{"compound": "gas-phase reaction Pt(PF3)3 → Pt(PF3)2 + PF3", "method": "ωB97M-V//PBE0-D3(BJ)", "remark": "not checked against measurements", "reaction free energy at 500 K and 1 bar [kJ mol⁻¹]": 40, "reaction free energy at 700 K and 1 bar [kJ mol⁻¹]": 3}
{"compound": "gas-phase reaction Cr(CO)5(NH3) → Cr(CO)5 + NH3", "method": "ωB97M-V//PBE0-D3(BJ)", "remark": "this method missed its lab check", "reaction free energy at 500 K and 1 bar [kJ mol⁻¹]": 42, "reaction free energy at 700 K and 1 bar [kJ mol⁻¹]": 13}